Simulation summary

formula	space group	case	theory	remark	work function Φ [eV]
CuGaSb₂Se₅	P3m1	ultrathin sheet, N = 2 layers	PBE	doubtful	4.51
GeSiTi₂(100) slab	C2/m	thickness t = 4.3 Å	PBEsol	-	3.72
MoSe₄Ta	Cm	ultrathin sheet, N = 2 layers	LDA	-	5.70
MnNiTe2	R-3m	(11-20) surface, 3.8 Å film	LDA	doubtful	4.76